ruthenium ad-atom on a single freestanding sheet of 2H-phase MoTe2 by HSE06 -> ground-state charge for electron chemical potential at midgap 0.00 e, maximum stable charge state 1 e, most negative stable charge state -1 e
free-standing 2H-phase MoSe2 monolayer with one Se atom replaced by N2 by HSE06 -> ground-state charge for electron chemical potential at midgap 0.00 e, maximum stable charge state 1 e, most negative stable charge state -1 e
Te on W's site in free-standing monolayer 2H-WTe2 by rev-vdW-DF2 -> ground-state charge for electron chemical potential at midgap 0.00 e
vanadium on W's site in free-standing monolayer WSe2 (2H) under 2% biaxial compression by r²SCAN+rVV10 -> ground-state charge for electron chemical potential at midgap -1 e
Se_ads on free-standing monolayer puckered GeSe by rev-vdW-DF2 -> ground-state charge for electron chemical potential at midgap 0.00 e
Cl on Se's site in free-standing monolayer GaSe by dielectric-dependent range-separated hybrid r²SCAN -> ground-state charge for electron chemical potential at midgap 1 e, maximum stable charge state 1 e, most negative stable charge state -1 e
Se_ad on free-standing monolayer PdSe2 (pentagonal) by rev-vdW-DF2 -> ground-state charge for electron chemical potential at midgap 0.00 e
palladium adatom on free-standing monolayer hexagonal BN by HSE06 -> ground-state charge for electron chemical potential at midgap 0.00 e, maximum stable charge state 1 e, most negative stable charge state -1 e
Sn_Bi in free-standing monolayer BiOCl by HSE06 -> ground-state charge for electron chemical potential at midgap 1 e, maximum stable charge state 1 e, most negative stable charge state -1 e
Cu on W's site in free-standing monolayer 2H-WS2 by HSE06 -> ground-state charge for electron chemical potential at midgap 0.00 e, maximum stable charge state 1 e, most negative stable charge state -1 e
Re_Ti in free-standing monolayer TiS3 by rev-vdW-DF2 -> ground-state charge for electron chemical potential at midgap 1 e
Ti on Zr's site in free-standing monolayer 1T-ZrSe2 by r²SCAN+rVV10 -> ground-state charge for electron chemical potential at midgap 0.00 e
Mo substituting for Hf in free-standing monolayer 1T-HfSe2 by dielectric-dependent range-separated hybrid r²SCAN -> ground-state charge for electron chemical potential at midgap -1 e, maximum stable charge state 0.00 e, most negative stable charge state -1 e
free-standing single layer of 1T-PtSe2 with one Pt atom missing by r²SCAN+rVV10 -> ground-state charge for electron chemical potential at midgap 0.00 e
W adatom at the Se surface of suspended single-layer Janus 2H-WSSe by HSE06 -> ground-state charge for electron chemical potential at midgap 0.00 e, maximum stable charge state 1 e, most negative stable charge state 0.00 e
vacancy on an inner site of N in free-standing monolayer MoSi2N4 by dielectric-dependent range-separated hybrid r²SCAN -> ground-state charge for electron chemical potential at midgap 0.00 e, maximum stable charge state 1 e, most negative stable charge state -1 e
a vacancy of Mo beside O on S's site in free-standing monolayer 2H-MoS2 by dielectric-dependent range-separated hybrid r²SCAN -> ground-state charge for electron chemical potential at midgap 0.00 e, maximum stable charge state 1 e, most negative stable charge state -2 e
NH on P's site in free-standing monolayer phosphorene by rev-vdW-DF2 -> ground-state charge for electron chemical potential at midgap 0.00 e
Se_ads on free-standing monolayer puckered SnSe by r²SCAN+rVV10 -> ground-state charge for electron chemical potential at midgap 0.00 e
Si_W in free-standing monolayer WSi2N4 by rev-vdW-DF2 -> ground-state charge for electron chemical potential at midgap -1 e
freestanding InSe monolayer with one Se atom replaced by O2 by r²SCAN+rVV10 -> ground-state charge for electron chemical potential at midgap 0.00 e
S on Hf's site in free-standing monolayer 1T-HfS2 by rev-vdW-DF2 -> ground-state charge for electron chemical potential at midgap 0.00 e
Bi on Sn's site in free-standing monolayer 1T-SnS2 by dielectric-dependent range-separated hybrid r²SCAN -> ground-state charge for electron chemical potential at midgap 0.00 e, maximum stable charge state 1 e, most negative stable charge state -1 e
O on Te's site in free-standing monolayer GaTe by HSE06 -> ground-state charge for electron chemical potential at midgap 0.00 e, q of the only stable charge state 0.00 e
interstitial Sn inside the layer in free-standing monolayer 1T-SnSe2 by rev-vdW-DF2 -> ground-state charge for electron chemical potential at midgap 1 e
Nb_Mo point defect in 1L Janus MoSSe (2H), free-standing by HSE06 -> ground-state charge for electron chemical potential at midgap -1 e, maximum stable charge state 0.00 e, most negative stable charge state -1 e